Formula; Symmetry; System; Method; Remark; Result
ZrSiO4; I41/amd; oxygen divacancy (V_O–V_O), charge -3, spin 1/2, about C1 symmetry, nucleus: Zr with 6 O at 2.13 to 2.72 Å and 1 Zr at 3.09 Å, 3.09 Å from the atom with the most spin; PBEsol on HSE06 geometries; -; net spin on the atom (in its Voronoi cell) 0.200 electrons
3C-SiC; -; B–B complex (B_C–B_C), 3C polytype, charge +1, spin 1/2, about Cs symmetry, nucleus: Si with 3 C at 1.88 to 1.89 Å and 1 B at 1.94 Å, 1.94 Å from the atom with the most spin, mean of 2 alike; PBEsol on HSE06 geometries; probably depends on the cell's size; net spin on the atom (in its Voronoi cell) 0.003 electrons
HfSiO4; I41/amd; vacancy of Si, charge +2, spin 2, about Cs symmetry, nucleus: Si with 5 O at 1.65 to 1.86 Å, part of the defect, 3.28 Å from the atom with the most spin; DD-PBE0 on HSE06 geometries; "a lower, rearranged state exists; the state is in doubt"; net spin on the atom (in its Voronoi cell) -0.025 electrons
wurtzite GaN; -; N–Mn complex (N_i–Mn_Ga), charge -1, spin 2, about Cs symmetry, nucleus: Mn with 5 N at 1.92 to 2.12 Å, part of the defect and with the most spin; r2SCAN on HSE06 geometries; -; net spin on the atom (in its Voronoi cell) 3.806 electrons
rutile TiO2; P42/mnm; Ta substituting for Ti, charge 0, spin 1/2, about C2v symmetry, nucleus: O with 3 Ti at 1.86 to 2.03 Å, 2.03 Å from the atom with the most spin, mean of 2 alike, the lower in isotropic coupling's size of 2 such; r2SCAN on HSE06 geometries; the defect's images may have set the spin's place; net spin on the atom (in its Voronoi cell) 0.009 electrons
sinoite (Si2N2O); -; N–C complex (N_O–C_N), charge +1, spin 1/2, about C1 symmetry, nucleus: Si with 4 N at 1.69 to 1.87 Å, 1.87 Å from the atom with the most spin; PBEsol on HSE06 geometries; -; net spin on the atom (in its Voronoi cell) 0.006 electrons
c-Si; -; Se–Sb complex (Se_Si–Sb_Si), charge 0, spin 1/2, about C3v symmetry, nucleus: Si with 3 Si at 2.33 to 2.34 Å and 1 Se at 2.42 Å, with the most spin, mean of 3 alike; r2SCAN on HSE06 geometries; probably depends on the cell's size; net spin on the atom (in its Voronoi cell) 0.105 electrons
rutile SnO2; P42/mnm; Pd substituting for Sn, charge +1, spin 1/2, about C2v symmetry, nucleus: Pd with 6 O at 1.95 to 2.00 Å, part of the defect, 1.95 Å from the atom with the most spin; PBEsol on HSE06 geometries; -; net spin on the atom (in its Voronoi cell) 0.236 electrons
monoclinic HfO2; -; In–F complex (In_Hf–F_O), charge -1, spin 1/2, on the O site with 3 Hf at a mean 2.08 Å, about C1 symmetry, nucleus: Hf with 7 O at 2.06 to 2.24 Å, 4.01 Å from the atom with the most spin; HSE06; this charge is never the stable one; "net spin on the atom (in its Voronoi cell) 0.015 electrons; net d spin on the atom (in its PAW sphere) 0.013 electrons"
ordered Hf0.5Zr0.5O2; Pc; H–La complex (H_i–La_Zr), polar orthorhombic phase, Hf and Zr in alternate (001) planes, charge -1, spin 1/2, about C1 symmetry, nucleus: Hf with 7 O at 2.04 to 2.25 Å, 3.46 Å from the atom with the most spin; DD-PBE0 on HSE06 geometries; this charge is never the stable one; net spin on the atom (in its Voronoi cell) 0.009 electrons
quartz (SiO2); P3221; S–C complex (S_O–C_Si), charge -1, spin 1/2, about C1 symmetry, nucleus: Si with 4 O at 1.60 to 1.62 Å, 2.71 Å from the atom with the most spin; r2SCAN on HSE06 geometries; a lower, rearranged state exists; net spin on the atom (in its Voronoi cell) 0.006 electrons
monoclinic ZrO2; P21/c; Nb–Cl complex (Nb_Zr–Cl_O), charge +1, spin 1/2, on the O site with 3 Zr at a mean 2.09 Å, about C1 symmetry, nucleus: Zr with 7 O at 2.05 to 2.26 Å, 3.48 Å from the atom with the most spin; DD-PBE0 on HSE06 geometries; -; net spin on the atom (in its Voronoi cell) 0.005 electrons